Calculations on an isolated Y adatom on a 1T-SnS₂ monolayer with PBEsol (remark: the same calculation in r2SCAN+rVV10 missed its lab check on metal adatoms) yield an adsorption energy from the free atom (negative if bound) of -6.363 eV.
With rev-vdW-DF2, we obtain for a single Pt adatom on monolayer 1T-HfS2 (remark: the same calculation in r2SCAN+rVV10 missed its lab check on metal adatoms) an adsorption energy from the free atom (negative if bound) of -4.610 eV.
With HSE06+D3(BJ)//r²SCAN+rVV10, we obtain for an isolated Ni adatom on the 4H SiC(0001) surface in which each top Si atom carries a single H (remark: the same calculation in r2SCAN+rVV10 missed its lab check on metal adatoms) an adsorption energy from the free atom (negative if bound) of -2.191 eV.
With r²SCAN+rVV10, we obtain for a single niobium atom on the (100) face of silver (remark: this method missed its lab check on metal adatoms) an adsorption energy from the free atom (negative if bound) of -2.851 eV.